DFT results

Crystal, Case, Method, Result
intermediate species in the vapor-phase ligand exchange of TiHCl3 with BH3 producing TiH2Cl2 and BH2Cl, "singlet, with both the old and the new bonds", ωB97X-D3(BJ), d(B–Cl) for the bond formed by the reaction 1.92 Å; Mayer bond order of the B–Cl bond formed in the reaction 0.81
the gas-phase protolysis BCl2I + HI → BClI2 + HCl, -, ωB97X-D3(BJ), "B–Cl bond distance (reacting bond, first reactant) 1.73 Å; MBO(B–Cl) for the reacting bond in the first reactant 1.35; Hirshfeld charge of B in the first reactant 0.11 e; r(H-I) for the reacting bond of reactant 2 1.61 Å; Mayer's bond order for the reacting hydrogen-iodine bond in the second-listed reactant 0.99"
complex of BH2Cl with AlH2Cl formed when BHCl2 and AlH3 exchange ligands in the gas phase, singlet, ωB97X-D3(BJ), length of the B–Cl bond that is cleaved in the reaction 3.76 Å; Mayer bond order for the boron–chlorine bond that undergoes cleavage in the reaction 0.00; length of the Al–H bond that is cleaved in the reaction 3.19 Å; Mayer bond order for the aluminum–hydrogen bond that undergoes cleavage in the reaction 0.00; d(B–H) for the bond formed by the reaction 1.19 Å; Mayer bond order of the B–H bond formed in the reaction 0.99
product complex of the gas-phase ligand exchange BHCl2 + BH3 → BH2Cl + BH2Cl, singlet, ωB97X-D3(BJ), length of the B–Cl bond that is cleaved in the reaction 3.08 Å; Mayer bond order for the boron–chlorine bond that undergoes cleavage in the reaction 0.00; length of the B–H bond that is cleaved in the reaction 2.56 Å; Mayer bond order for the boron–hydrogen bond that undergoes cleavage in the reaction 0.00; d(B–H) for the bond formed by the reaction 1.19 Å; Mayer bond order of the B–H bond formed in the reaction 1.00